N diffusing along the (202̄1)[12̄10] STGB of hcp Ru was studied in GGA-PBEsol (remark: the same calculation in r2SCAN missed its lab check), where its excess energy of N on a substitutional site over the most favorable N configuration there equals 1.64 eV and its ΔE(N_i) relative to the most stable N state there equals 0.00 eV.
Within GGA-PBEsol, diffusion of nitrogen in bulk molybdenum (remark: the same calculation in r2SCAN missed its lab check) is found to have an excess energy of N on a substitutional site over the most favorable N configuration there of 0.96 eV and a ΔE(N_i) relative to the most stable N state there of 0.00 eV.